crystal, space group, functional, result
rhombohedral Mo16CaO44, R-3, r²SCAN, ΔE_f -2.17 eV atom⁻¹
tetragonal Sn2Sc4N, I4/mmm, r²SCAN, K_0 89 GPa
(111) tetragonal Zr2Ge surface, I4/mcm, r²SCAN, surface energy σ 2.03 J/m^2
ErPt2Cu, P4/mmm, r²SCAN, K_0 166 GPa
triclinic CdC2O2N2H6I2, P-1, HSE06, theoretical energy band gap 4.03 eV
tetragonal CoFeZr4, I422, r²SCAN, mass density 7.08 g cm⁻³; signed distance to the hull of all other phases (positive above) 84 meV atom⁻¹; energy of cohesion 5.42 eV atom⁻¹; total DOS at the Fermi energy 0.75 per eV per atom
orthorhombic MgLiN, Pnma, HSE06, ΔE_f -0.67 eV atom⁻¹
trigonal Ta4Sr5O15, P-3c1, r²SCAN, magnetization M 0.00 μB per atom